Simulation summary

At the HSE level, 2H-TaTe2 (P63/mmc) shows a largest unsigned sphere-projected magnetic moment among tantalum sites of 0.42 μ_B.

At the r²SCAN level, Ag<sub>3</sub>Cl<sub>2</sub>F<sub>6</sub>Sb (C2/m) shows a Sb-site V<sub>zz</sub> of 2.08 ×10²¹ V/m², a Sb quadrupolar asymmetry parameter η<sub>Q</sub> of 0.24, an absolute value of the nuclear quadrupole coupling constant of antimony of 27.3 MHz, a highest zero-field quadrupole resonance frequency of the Sb nuclei of 8.11 MHz, a Cl-site V<sub>zz</sub> of 7.71 ×10²¹ V/m² and a Cl quadrupolar asymmetry parameter η<sub>Q</sub> of 0.99.